{"compound": "tetragonal MoNi2Zn", "space_group": "P4/mmm", "system": "(110) facet, 9.3 Å slab", "method": "LDA", "DOS within ~0.2 eV of EF [states/eV per atom]": 0.777}
{"compound": "tetragonal manganese mononitride (MnN)", "space_group": "I4/m", "system": "(110) facet, 15.8 Å slab", "method": "OFR2", "DOS within ~0.2 eV of EF [states/eV per atom]": 0.717}